| Compound | Space group | Method | Remark | Calculated band gap Eg [eV] |
|---|---|---|---|---|
| LiTl2InCl6 | Fm-3m | r²SCAN+rVV10 | - | 3.6 |
| BaSr₂CaSb₂O | I4mm | HSE06 | - | 1.5 |
| FeCo₂GaN | P4/mmm | r2SCAN | - | 0.0 |
| Sc₃IrO₆ | R3̄ | HSE06 | - | 3.9 |
| K₃GdAt₆ | C2 | r²SCAN+rVV10 | - | 2.3 |
| CaZnGe | P63/mmc | r2SCAN | - | 0.0 |
| Na₃UF₇ | Cm | HSE06 | - | 3.6 |
| YbAuCd | Pnma | r2SCAN | - | 0.0 |
| PaZrN3 | C2/m | r2SCAN | - | 1.5 |
| Li₂PbMgO₄ | I4̄m2 | r2SCAN | - | 1.8 |
| ordered Ga₀.₅Al₀.₅N | P3m1 | HSE06 | - | 4.2 |
| CdMnInCl5 | C2/c | HSE06 | - | 3.8 |
| YPu₃Te₄ | Cmmm | HSE06 | - | 0.0 |
| Mg3Rh3Ga | Cmmm | r2SCAN | - | 0.0 |
| Rb2CoTe2 | Ibam | HSE06 | - | 2.8 |
| Ti₁₂In₃Sn | Pmmm | r2SCAN | - | 0.0 |
| Y₃GeTe₂ | P3̄m1 | r²SCAN+rVV10 | - | 0.0 |
| Ba2Rh3O8 | C2/m | HSE06 | - | 1.6 |
| Nd₄Zr₃O₁₂ | P1̄ | HSE06 | 4f levels left out | 5.7 |
| BaCu₂Ge₂O₇ | Pnma | HSE06 | - | 4.1 |
| Cu2HfS3 | P21/m | HSE06 | - | 1.4 |
| KLiSr2Cl6 | R3 | HSE06 | - | 6.8 |
| V4O3F9 | P1 | HSE06 | - | 2.3 |
| Na₃OsCl₈ | C222 | HSE06 | - | 0.7 |